First-principles data

r2SCAN meta-GGA run on ZrMnCo2Ir2Al2 (No. 115) finished: bare conduction-electron plasma energy E_p = 2.16 eV, minimum unscreened ħω_p over polarizations = 1.71 eV, lowest-energy plasmon = 18.64 eV, absorptance averaged over the solar spectrum in the opaque limit = 50 %, T_lum (film thickness 10 nm) = 19 %, width of the hyperbolic frequency range = 0.00 eV
r2SCAN meta-GGA run on Pd2Sb (No. 36), 121Sb Mössbauer spectrum finished: ⟨δ⟩ relative to InSb = 1.02 mm/s